vdW-DF-cx gives the indium niobium oxide InNbO4 in P2/c a calculated widest gap near the Fermi level of 3.163 eV and a calculated gap between filled and empty levels of 3.163 eV. HSE06 predicts that the (010) surface of BaSbAs in P21/m (10.7 Å film) has a work function of 3.26 eV. MACE-MPA-0 (machine-learned potential) gives a (010)-oriented surface of ytterbium platinum germanide YbPtGe in Pnma (film thickness 4.4 Å) a surface energy of 0.92 J/m². r2SCAN gives the intermetallic MgRuGa (100) surface in Amm2 (film thickness 14.7 Å) a surface energy of 1.37 J/m². r2SCAN gives a zinc atom occupying a copper lattice site (Zn_Cu) in Cu3TaS3Te in R3m (1 out of 12) a lattice constant a of 8.068 Å, a lattice constant c of 9.407 Å, a mean distance from the doped site to its 6 nearest neighbours of 2.612 Å and a change in volume per atom of 0.451 %. PBEsol predicts that a neutral C vacancy (site 1 of 8) in Ta4MoSi3C8 in P3m1 (48-atom cell, from the pure elements) has a defect formation energy of 1.73 eV. r2SCAN+SOC gives a two-dimensional (2D) nanosheet of Zr2SeTe3 in P-3m1 (1-layer) a calculated band gap of 0.00 eV. mBEEF gives a neutral vacant nitrogen site (Va_N) (site 2 of 2) in Ti8CN3 in P-4m2 (24 atoms/cell) a density of states within about 0.4 eV of the Fermi level of 0.668 states/eV per atom. mBEEF gives a titanium atom occupying a scandium lattice site (Ti_Sc) in scandium vanadium oxide Sc2V2O7 in C2/m (1 out of 6) a calculated widest gap near the Fermi level of 2.320 eV and a calculated gap between filled and empty levels of 0.000 eV. PBEsol gives Zr2Co2Ni in Immm a density of states within about 0.4 eV of the Fermi level of 1.147 states/eV per atom. r2SCAN gives the ZrP2O7 (001) surface in Pnnm (film thickness 10.9 Å) a mean distance to the nearest neighbour of 1.567 Å, a distance between the film's outermost nuclei of 11.07 Å and a shortest distance between two atoms of 1.449 Å. HSE06 predicts that a (001)-oriented surface of manganese silicide Mn3Si4 in I4/mmm (film thickness 9.2 Å) has a net moment of 0.22 μB per atom. PBEsol gives the Ge2Si (001) surface in P2/m (H-terminated 9.7 Å slab) an electron affinity of 3.75 eV. r2SCAN predicts that the AgOF (010) surface in C2/m (film thickness 4.8 Å) has a surface energy of 0.21 J/m². PBEsol predicts that Mg3LaY2Ir3 in Amm2 has an elastic Debye temperature of 255.3 K. r2SCAN+rVV10+SOC predicts that W substituting for Ta in TaRuPt2 in P4/mmm (1 in 8) has a density of states within about 0.4 eV of the Fermi level of 0.509 states/eV per atom. PBEsol predicts that the intermetallic WMo2Ru3 (11-20) surface in P-6m2 (film thickness 8.2 Å) has a density of states within about 0.2 eV of the Fermi level of 0.927 states/eV per atom. r2SCAN+D3(BJ)-ATM predicts that intermetallic Nb6Mo5Ru in Immm has a calculated band gap of 0.00 eV. r2SCAN predicts that the neutral carbon interstitial (C_i) in intermetallic Sr3Ca4Zn in P4/mmm (32 atoms/cell) has a density of states within about 0.4 eV of the Fermi level of 1.012 states/eV per atom. HSE06 predicts that an antimony atom occupying a germanium lattice site (Sb_Ge) in Na2In2GeSe6 in Cc (1 out of 4) (remark: doubtful: it includes the strain energy of another functional's geometry) has a substitution energy of 1.67 eV. HSE06 predicts that the yttrium copper telluride Y2CuTe in P21/m has a density of states within about 0.4 eV of the Fermi level of 0.518 states/eV per atom. BEEF-vdW gives a (11-20)-oriented surface of rubidium yttrium scandium sulfide Rb2YScS4 in P-3m1 (film thickness 9.8 Å) (remark: doubtful: it includes the strain energy of another functional's geometry) a surface energy of 0.56 J/m². r2SCAN predicts that a neutral indium antisite on the phosphorus site (In_P) (next to 4 In) in In5GaP2As4 in P3m1 (36 atoms/cell) (remark: doubtful: the moment doesn't fit the electron count, so bands are partly filled on this k-mesh) has a net spin moment of the cell of 1.556 μB and a largest spin moment on one atom of 0.223 μB. PBEsol predicts that a neutral vacant aluminum site (Va_Al) (site 2 of 3) in gallium aluminum arsenide GaAlAs2 in P1 (relative to the pure elements, supercell of 24 atoms) has a defect formation energy of 3.61 eV. r2SCAN predicts that a (10-11)-oriented surface of manganese iron germanide MnFe6Ge6 in P6/mmm (film thickness 3.8 Å) has a net moment of 1.39 μB per atom. PBEsol predicts that a (100)-oriented surface of indium gallium phosphide InGa2P3 in C2/m (film thickness 11.9 Å) has an electron affinity of 4.19 eV. PBEsol predicts that a (100)-oriented surface of strontium palladium gallium silicide SrPd2GaSi in P4/nmm (film thickness 8.6 Å) has a surface energy of 1.07 J/m². PBEsol predicts that the (100) surface of Y2Ge5 in Pmmn (3.9 Å film) has a work function of 4.15 eV. LDA gives the (001) surface of TiSiGe in P2/c (6.3 Å film) (remark: doubtful: it includes the strain energy of another functional's geometry) a surface energy of 1.86 J/m². r2SCAN predicts that Hf substituting for Ti (next to 7 Co and 7 Ti) in Ti4Co3 in R-3 (1 in 16) has a lattice constant a of 11.38 Å, a lattice constant c of 5.246 Å, a mean distance from the doped site to its 14 nearest neighbours of 2.842 Å and a change in volume per atom of 1.512 %. r2SCAN gives a neutral O vacancy (site 3 of 3) in Ba2LaRuO6 in P-1 (30-atom cell, from the pure elements) (remark: not the ground state) a defect formation energy of 4.45 eV. r2SCAN+D3(BJ) gives the (100) surface of Pd4Cu5 in I4/mmm (8.0 Å film) a calculated band gap of 0.00 eV.